DFT results

Task: estimate the HSE result for AgCuZnGeTe4 (I-4).
Answer: Heyd–Scuseria–Ernzerhof (HSE06) bulk modulus B 47 GPa, HSE06 shear modulus G 21 GPa and modulus of elasticity (HSE06) 56 GPa

Q: What does HSE give for Mg2AsF (P21/m)?
A: The Heyd–Scuseria–Ernzerhof (HSE06) bulk modulus B is 44.4 GPa, the HSE06 shear modulus G is 34 GPa and the modulus of elasticity (HSE06) is 81 GPa.

Task: estimate the HSE result for tetragonal V$_{2}$Ba$_{3}$O$_{7}$ (No. 139).
Answer: Heyd–Scuseria–Ernzerhof (HSE06) bulk modulus B 111 GPa, HSE06 shear modulus G 63 GPa and modulus of elasticity (HSE06) 159 GPa

Q: What does HSE give for hexagonal Ga$_{3}$IrEu$_{2}$ (No. 194)?
A: The Heyd–Scuseria–Ernzerhof (HSE06) bulk modulus B is 70 GPa, the HSE06 shear modulus G is 47 GPa and the modulus of elasticity (HSE06) is 115 GPa.

Task: estimate the HSE result for Magnéli phase V$_{5}$O$_{9}$ (No. 2).
Answer: Heyd–Scuseria–Ernzerhof (HSE06) bulk modulus B 193.2 GPa, HSE06 shear modulus G 95 GPa and modulus of elasticity (HSE06) 246 GPa

Q: What does HSE give for orthorhombic Cd$_{5}$Rh$_{2}$ (No. 55)?
A: The Heyd–Scuseria–Ernzerhof (HSE06) bulk modulus B is 98 GPa, the HSE06 shear modulus G is 33 GPa and the modulus of elasticity (HSE06) is 90 GPa.

Q: What does HSE06+D3 give for Cu2BeGeTe4 (I-42m)?
A: The Heyd–Scuseria–Ernzerhof (HSE06) bulk modulus B is 64 GPa, the HSE06 shear modulus G is 32 GPa, the modulus of elasticity (HSE06) is 82 GPa, the average elastic wave velocity v$_{m}$ is 2.547 km/s and the minimum shear modulus is 19.3 GPa.

Q: What does HSE give for CuSr2TeO6 (I4/m)?
A: The Heyd–Scuseria–Ernzerhof (HSE06) bulk modulus B is 130.3 GPa, the HSE06 shear modulus G is 55 GPa and the modulus of elasticity (HSE06) is 145 GPa.